Simulation summary

formula	symmetry	method	energy above hull [meV/atom]	cohesive energy [eV/atom]	density [g/cm³]	formation energy with spin-orbit coupling [eV/atom]
La$_2$SbS$_5$Br	Pnma, no. 62	DFT-r2SCAN	0.0	4.58	4.77	-1.628